Calculated properties

| Formula | Space group | System | Method | Remark | Result |
|---|---|---|---|---|---|
| orthorhombic PtSi | Pnma | dilute Pd solute | r2SCAN meta-GGA | it replaces Pt; with a chemical potential of -1.38 eV for the replaced atom | heat of solution from its element -1.10 eV |
| SrPdSn3 | I4mm | dilute Al solute | r2SCAN meta-GGA | it replaces Sn; with a chemical potential of -0.09 eV for the replaced atom | heat of solution from its element -0.09 eV |
| Cu | - | dilute S dopant | r2SCAN meta-GGA | it replaces Cu | heat of solution from its element 0.68 eV; heat of solution at saturation 1.35 eV; change of volume 3.8 Å³ per solute atom; strongest binding with a neighbouring vacancy 0.40 eV |
| hexagonal La10Si8O3 | P6/mmm | dilute Co dopant | r2SCAN meta-GGA | it replaces Si; with a chemical potential of -1.13 eV for the replaced atom | heat of solution from its element 0.42 eV |
| cubic Cu7Mn | Fm-3m | dilute Sn dopant | r2SCAN meta-GGA | it replaces Mn; with a chemical potential of -0.18 eV for the replaced atom | heat of solution from its element 0.13 eV |
| orthorhombic RhY3 | Pnma | dilute Sc dopant | r2SCAN meta-GGA | it replaces Y; with a chemical potential of -0.05 eV for the replaced atom | heat of solution from its element 0.02 eV |
| Ti4Ge3Si | P21/m | dilute Sn solute | r2SCAN meta-GGA | it replaces Ge; with a chemical potential of 0.0 eV for the replaced atom | heat of solution from its element 1.27 eV |
| orthorhombic RuCaO3 | Pnma | dilute Co dopant | r2SCAN meta-GGA | it replaces Ru; with a chemical potential of -1.4 eV for the replaced atom | heat of solution from its element -1.87 eV |
| Mn3Al10 | P63/mmc | dilute Fe solute | r2SCAN meta-GGA | it replaces Mn; with a chemical potential of -0.93 eV for the replaced atom | heat of solution from its element -0.91 eV |
| BaNi9As5 | P63/mmc | dilute Cu solute | r2SCAN meta-GGA | it replaces Ni; with a chemical potential of -0.41 eV for the replaced atom | heat of solution from its element -0.03 eV |
| Ti5Al2C3 | R-3m | dilute Cu solute | r2SCAN meta-GGA | it replaces Al; with a chemical potential of -0.78 eV for the replaced atom | heat of solution from its element 0.73 eV |
| orthorhombic IrRu3O8 | Immm | dilute Si dopant | r2SCAN meta-GGA | it replaces Ir; with a chemical potential of -0.73 eV for the replaced atom | heat of solution from its element -5.51 eV |
| tetragonal CuZrSiP | P4/nmm | dilute Sr dopant | r2SCAN meta-GGA | it replaces Zr; with a chemical potential of -2.56 eV for the replaced atom | heat of solution from its element -0.02 eV |
| cubic GaSc3N | Pm-3m | dilute Al dopant | r2SCAN meta-GGA | it replaces Ga; with a chemical potential of -2.04 eV for the replaced atom | heat of solution from its element -1.57 eV |
| monoclinic PdNiSi2 | P21/m | dilute As dopant | r2SCAN meta-GGA | it replaces Si; with a chemical potential of -0.09 eV for the replaced atom | heat of solution from its element 0.49 eV |
| L10 FePd | P4/mmm | dilute Co solute | r2SCAN meta-GGA | it replaces Fe; with a chemical potential of -0.02 eV for the replaced atom | heat of solution from its element 0.16 eV |